First-principles data

Within r2SCAN+rVV10//rev-vdW-DF2, AlH2Cl(ads) → AlHCl(ads) + H(ads) on IrAl(110) with mixed Al/Ir termination (remark: this method puts whole depositions too far uphill; a bond is so stretched that an adsorbate may be little more than its pieces) is found to have a reaction energy E_rxn, non-interacting separate adsorbates of -0.22 eV.

Within ωB97M-V//ωB97X-D3(BJ), the dissociation of gas-phase ZrF(OH)2⁺ into Zr(OH)2⁺ and F (remark: not checked against measurements) is found to have a ΔE_diss(0 K) of 6.26 eV.

A Si dangling bond (backed by two Si and one Ge, a centre of the Pb family) near the interface of SiO2 on biaxially strained Si0.75Ge0.25(001) (in-plane lattice constant of Si) (0.9 Å into the Si0.75Ge0.25 from interface 1, total charge 0, reaction: Si• + H2 → Si-H + H) was studied in HSE06 (remark: one path at one site in one model; the released atom ends up bonded, not free; this method missed its lab check), where its initial-state energy, E_IS, with the lone neutral dangling bond and H2 in the gas phase as the energy zero equals 0.13 eV, its saddle-point energy relative to the neutral dangling bond and H2 at infinite separation equals 1.25 eV and its reaction energy at infinite separation of reactants and products equals 1.09 eV.

An isolated [100] wire in vacuum, 1.01 nm in diameter, of tetragonal tantalum arsenide (TaAs) (I4_1md) (16 atoms per repeat, as Ta8As8) was studied in r²SCAN, where its N_broken/N_bulk for bonds no longer than 3.13 Å in the ideal cut equals 23 % and its proportion of under-coordinated atoms in the unrelaxed, as-cut geometry equals 62 %.

H2O on bare NiSi(010), Miller indices referred to the Pnma cell with b as the short axis (coverage 0.89 per nm², intact) was studied in r2SCAN+rVV10 (remark: the thin slab distorts; the surface is metastable, as it has a lower form), where its net Bader charge of the adsorbate equals -0.12 e and its Δφ upon adsorption equals -0.44 eV.

a free-standing (100) film of 2 cation layers cut from polar orthorhombic (Pca21) Hf0.5Zr0.5O2 (polar axis c, Hf and Zr in alternate planes, with 2 H2O taken up on each face per 26 Å² cell) was studied in r2SCAN on r2SCAN+rVV10 geometries (remark: not checked against measurements), where its formation energy relative to monoclinic P21/c bulk and gas-phase H2O at 0 K equals -38.2 meV per cation and its polymorph energy of the bulk from which the slab was cut, measured from the monoclinic (P21/c) bulk equals 54.6 meV per cation.

Within HSE06 + one-dimensional multiphonon theory, Al on Zn's site next to a vacancy of O in InGaZnO4 (P2/m) (with its cations ordered, on the O site with 3 In + 1 Zn neighbours at a mean 2.12 Å, net spin 0 μB at charge +3 and 1 μB at charge +2) (remark: one charge is never the lowest (negative U); the pair isn't bound at some charges; from an extrapolated curve; near or past the s-wave limit, so it only shows fast capture; such values missed their lab check badly, and real capture can be far faster) is found to have a direct multiphonon electron capture cross-section at 300 K, charge state +3 of 7.6e-12 cm², a direct multiphonon electron capture cross-section at 150 K, charge state +3 of 1.5e-11 cm², a direct multiphonon electron capture cross-section at 450 K, charge state +3 of 5e-12 cm², an electron capture coefficient C_n at 300 K by direct multiphonon capture, initial charge state +3 of 0.00018 cm³/s and an activation energy of the electron capture cross-section near 300 K, charge state +3 of -0.03 eV.

Within ωB97M-V//r2SCAN+rVV10, the etch step *Zr + *OH + HF(g) → *Zr-F + H2O(g) (HF turning OH into H2O) on monoclinic ZrO2(-111) with 4.5 bridging OH nm⁻² (1.33 nm² cell) (remark: not checked against measurements) is found to have a reactant adsorption energy before reaction (negative means binding) of -0.90 eV, an E_rxn, isolated reactants to isolated products of -0.47 eV, a ΔE_rxn (separated reactants → adsorbed products, before desorption) of -1.73 eV and a desorption energy of the gaseous reaction product of 1.26 eV.

Within HSE06 ΔSCF, an O atom (bonded to 2 Si at 1.62 to 1.64 Å with an angle of 120°; 1.6 Å from the defect's centre; 4.4 Å into the amorphous SiO2 from the interface) at a Si dangling bond (backed by three O) (charge 0; spin moment 1 μB; 4.8 Å into the amorphous SiO2 from the interface) in a stack of SiO2 on (111) silicon (remark: atoms' shifts narrowly missed their lab check; one small model of the interface; the mean of any spin-split line) is found to have an oxygen 1s binding energy minus its average over the interior of the amorphous SiO2 lacking the defect of -0.49 eV.

An O atom (bonded to 3 In; 2.58 Å from the defect) at interstitial H (charge -1; as H on metal; nearest metals In at 2.0 Å, In at 2.0 Å, In at 2.6 Å, In at 2.8 Å and In at 3.4 Å) in a-In2O3 was studied in LAK on r2SCAN geometries (remark: such values missed their lab check; a learned potential made the glass; usually not the lowest form at this charge), where its ¹⁷O quadrupolar coupling constant C_Q equals 4.64 MHz.

Within r2SCAN on HSE06 geometries, Au at the Si position in beta-silicon nitride (P6_3/m) (charge -2, spin 1/2, about C1 symmetry, nucleus: Au with 4 N at 2.04 to 2.16 Å, part of the defect and with the most spin) (remark: transition-metal guests' couplings missed their lab check; the orbital term is left out, and may be large) is found to have an A_iso(¹⁹⁷Au) of -31.4 MHz and a dipolar part T of the ¹⁹⁷Au hyperfine coupling (A∥ = a_iso + 2T) of 22.2 MHz.

the aqueous conversion of [Ti(C8H5O4)(OH)3(H2O)2] (distorted octahedral, singlet, ligand bound by 1 carboxyl O, protonated at carboxyl O) to [Ti(C8H5O4)(OH)3(H2O)] (octahedral, singlet, ligand bound by 2 carboxyl O, protonated at carboxyl O) (balanced by liquid water; ligand, in any protonation state: phthalate) was studied in ωB97M-V/SMD//B3LYP-D4 with no outer waters (remark: not checked against measurements), where its change in standard Gibbs free energy at 25 °C equals -7.9 kJ/mol.

W(110)-supported Au2 cluster (lowest form found, unreacted with the surface) was studied in RPBE (remark: the same calculation in r2SCAN+rVV10 missed its lab check), where its E_b = [n E_adatom/slab − E_cluster/slab − (n − 1) E_slab]/n equals -0.01 eV, its detachment energy of one atom to an isolated adatom equals -0.03 eV, its excess energy per atom relative to the bulk metal equals -0.71 eV and its per-atom atomisation energy of the adsorbed cluster into gas-phase atoms, leaving the clean slab equals 3.17 eV.

interstitial H in amorphous In-Ga-Zn oxide (In:Ga:Zn = 2:1:2) (161-atom sample no. 2) was studied in HISS + transition-state theory with r2SCAN prefactors (remark: a learned potential made the glass; the activation energy is too high, to judge by measurements; the highest saddle's energy is only estimated), where its defect diffusivity at 100 °C in charge state +1, as log10(D in cm²/s) equals -23.3, its defect diffusivity at 200 °C in charge state +1, as log10(D in cm²/s) equals -18.6, its defect diffusivity at 300 °C in charge state +1, as log10(D in cm²/s) equals -15.5 and its defect diffusivity at 400 °C in charge state +1, as log10(D in cm²/s) equals -13.4.

the gas-phase ion-pair formation e⁻ + SiHMe3 → SiHMe2⁺ + CH3⁻ + e⁻ was studied in r2SCAN-D4//ωB97X-D3(BJ) (remark: not checked against measurements), where its thermochemical threshold at 0 K equals 10.53 eV.

Within HSE06-D3(BJ)//r2SCAN+rVV10, the reaction Ga* + 3 F* + H2O(g) → Ga vacancy + GaF2(OH)(g) + HF(g) at a top Ga atom (originally bonded to 3 F and 2 O) on surface-fluorinated β-Ga2O3(010), 11.6 F nm⁻² (1.37 nm² cell) (remark: r2SCAN+rVV10 missed its lab check on which materials etch; the surface is metastable, as it has a lower form) is found to have an overall reaction energy per removed atom of 4.50 eV.

Within HSE06 ΔSCF on r2SCAN+rVV10 geometries, a surface Hf atom (bonded to 3 O and 4 F, and to O of the adsorbate; 2.1 Å below the adsorbate-free surface's top heavy atom) beside intact adsorbed acetic acid on monoclinic HfO2(-111) fluorinated to 18.3 F atoms/nm² (coverage 0.76 per nm²) (remark: its lab check passed, but had no case like this; the surface is metastable, as it has a lower form; its calibration, in a metal, may not carry over; a bond of the surface opens; less sure for a transition metal in a compound) is found to have a Hf 4f7/2 core-electron binding energy (CEBE) from the adsorbate-free substrate's vacuum level on a scale anchored to one measured line of 24.99 eV.

Within scalar-relativistic r2SCAN, an isolated Ca⁰–Hf⁰ atom pair (lowest electronic state found) is found to have a highest occupied molecular orbital energy at a separation of 0.7 Å of -4.75 eV, a highest occupied molecular orbital energy at a separation of 0.8 Å of -4.81 eV, a highest occupied molecular orbital energy at a separation of 0.9 Å of -4.33 eV, a highest occupied molecular orbital energy at a separation of 1 Å of -4.30 eV, a highest occupied molecular orbital energy at a separation of 1.1 Å of -3.77 eV and a highest occupied molecular orbital energy at a separation of 1.2 Å of -3.85 eV.

Within PBEsol, Al(111)-supported Rh3 cluster (lowest form found, including any reaction with the surface) (remark: the same calculation in r2SCAN+rVV10 missed its lab check; may include a change of the surface itself; it reacts with the surface, and a lower structure may well be missing) is found to have an E_b = [n E_adatom/slab − E_cluster/slab − (n − 1) E_slab]/n of 0.97 eV, an excess energy per atom relative to the bulk metal of -0.73 eV and a per-atom atomisation energy of the adsorbed cluster into gas-phase atoms, leaving the clean slab of 7.41 eV.

Within ωB97M-V//ωB97X-D3(BJ), the gas-phase dissociation GeCl2(PMe3)⁻ → GeCl(PMe3) + Cl⁻ (remark: not checked against measurements) is found to have a ΔE_diss(0 K) of 1.03 eV.

An O atom (neighbours Zn at 1.97 Å (which has 4 O), In at 2.17 Å (6 O), In at 2.18 Å (6 O), In at 2.25 Å (6 O); 2.49 Å from the defect) with the most spin in its sphere at interstitial H (charge 0; as H on metal; nearest metals Zn at 1.7 Å, In at 1.9 Å, In at 3.4 Å, In at 3.5 Å and Zn at 3.6 Å) in non-crystalline In–Ga–Zn oxide with [In]:[Ga]:[Zn] = 3:1:1 was studied in r²SCAN (remark: a learned potential made the glass; the structure isn't a minimum in HSE06; this form is never the stable one in HSE06), where its s-projected atomic spin population (PAW sphere) equals 0.005 electrons and its p-orbital spin population in the atom's PAW sphere equals 0.198 electrons.

Within HSE06, interstitial F in α-gallium nitride (net spin 0 μB at charge +1 and 1 μB at charge 0) (remark: one charge is never the lowest (negative U)) is found to have an E(1+/0) - E_VBM of 0.78 eV and an E_CBM - E(1+/0) of 2.43 eV.

One Ar atom in amorphous SiBCN network in which 8% of the atoms are hydrogen (simulation cell Si28B24N54C8H10) was studied in PBE0-D3(BJ) on r2SCAN+rVV10 geometries (remark: not checked against measurements; the glass is a bond-switching model; in some cells counted from a lower form of the glass), where its insertion energy at the most favorable site (from the gas phase, negative when bound, median across 5 cells) equals -0.26 eV.

Within RPBE//rev-vdW-DF2, the reaction SiH4* + F* → SiH3* + HF* on Mo(111) (remark: the barrier may be far too high, as the path may not begin at the reactant's lowest pose; probably too high; only an estimate, as no saddle converged) is found to have an activation energy E_a (reference: reactants adsorbed separately) of 0.76 eV.

Within r²SCAN, S solute atom at the [1-10]-axis Σ11 symmetric tilt CSL boundary on the (113) plane of fcc Cu (most stable site, one solute atom per 0.85 nm²) is found to have a smallest S-Cu spacing around the S solute of 2.38 Å, a Q_Bader(S solute) of -0.76 e and a Voronoi cell volume of the S solute of 12.1 Å³.

Within PBEsol (partly with r2SCAN force constants) + T-matrix and Boltzmann transport, C at the Al position in wurtzite aluminum nitride (charge -1, C relaxed off the site, no free-carrier scattering, averaged over directions) (remark: the same calculation in r2SCAN missed its lab check on dopants that give free carriers; the defect's scattering is probably a little low) is found to have a phonon thermal conductivity at 300 K and a defect density of 1 × 10¹⁷ cm⁻³ of 312 W/(m·K), a 300 K lattice thermal conductivity at a defect density of 1E18 cm-3 of 308 W/(m·K), a κ_lat(300 K) at a defect concentration of 1×10¹⁹ cm⁻³ of 274 W/(m·K), a lattice contribution to the thermal conductivity at 300 K with 1 × 10²⁰ defects per cm³ of 162 W/(m·K) and a lattice part of the thermal conductivity at 300 K with 1 × 10²¹ defects per cm³ of 61.2 W/(m·K).

Within r²SCAN, Si3Ge in the P-4m2 structure with 2.08% substitution of Si by Te (7.5×10²⁰ cm⁻³) (ordered alloy, periodic array of neutral dopants, site beside 2 Si and 2 Ge, at the undoped r2SCAN lattice, site symmetry mm2) (remark: not checked against measurements; another form is close in energy, and other methods may prefer it) is found to have a mean Te nearest-neighbour bond length of 2.686 Å, a shortest nearest-neighbour bond length at the tellurium atom of 2.651 Å, a d_max(Te–NN) of 2.720 Å, a magnitude of the Te off-centring from the lattice site of 0.00 Å and a mean radius R_1 of the replaced atom's first coordination shell in the dopant-free host of 2.379 Å.

the aqueous cleavage of the Si-Ge bond of SiH2(GeH3)-GeH3 (a cluster model of SiGe) by OH⁻ (3 further explicit waters, etchant at 1 mol/L, associative path) was studied in LC-ωPBE-D3(BJ)/SMD//B3LYP-D4 (remark: this method missed its lab check; ωB97M-V's barriers for Ge and SiGe are far above those from measured etch rates), where its ΔG‡(25 °C, largest rise from reactants or any earlier minimum) equals 58.8 kJ/mol and its log10 of the Eyring rate constant per bond (s⁻¹) at 25 °C and 1 M etchant equals 2.5.

BH2OC(CF3)(CHC(CF3)(O))* → BHOC(CF3)(CHC(CF3)(O))* + H* on Ir(111) was studied in rev-vdW-DF2 (remark: this method missed its lab check; the saddle has no imaginary mode on a rigid slab; the barrier may be too low, as DFT didn't follow the whole path; the barrier may be far too high, as the path may not begin at the reactant's lowest pose), where its TS energy vs. gas-phase reactant equals -1.66 eV.

Within r2SCAN+rVV10, trisilylamine adsorbed on Ru(0001), with a quarter layer of O in hcp hollows (2×2) (coverage 0.99 per nm², intact) (remark: at best metastable, as a reacted form is lower in r2SCAN+rVV10) is found to have a shortest H_ads–Ru_surf bond distance of 1.81 Å, a largest change in silicon-hydrogen bond length on adsorption of 0.083 Å and a largest change in silicon-nitrogen bond length on adsorption of 0.043 Å.

Within r2SCAN+rVV10, tantalum substituting for aluminum at the 180-degree domain wall on (10-10) in wurtzite AlN (the zigzag inversion boundary IDB*, charge +2, one defect per 93 Å² of wall, wall moving held flat) (remark: not checked against measurements) is found to have a ΔE‡ for motion of the undefected domain wall, same area of wall of 3.109 eV.

Within r²SCAN, an In atom (bonded to 5 O; 2.62 Å from the defect) at an O vacancy holding two H (charge 0; as two H on metals; the missing O was bonded to 1 In and 2 Ga; nearest metals Ga at 1.9 Å, Ga at 2.0 Å, In at 2.2 Å, In at 3.5 Å and Ga at 3.7 Å) in amorphous ternary oxide containing indium and gallium in a mole ratio of 1 to 1 (remark: such values missed their lab check, which had only other elements; a learned potential made the glass) is found to have a ¹¹⁵In C_Q of -274 MHz and an asymmetry parameter of the nuclear quadrupole interaction of 0.52.